Computed values

Hf3NbRh12 (space group Im-3m) was studied in SOGGA11, where its near-Fermi-level density of states (DOS, window half-width ≈ 0.4 eV) equals 0.844 states/eV per atom.